DFT results

When gaseous Cr(CO)5(PF3) (name: pentacarbonyl(trifluorophosphine)chromium) is calculated with ωB97X-D3(BJ), the Cr-C distance (center to ligand) is 1.902 Å, the Cr-P distance is 2.191 Å, the smallest C-Cr-C angle is 90 degrees, the largest C-Cr-C angle is 180 degrees, the smallest C-Cr-P angle is 89 degrees and the largest C-Cr-P angle is 179 degrees.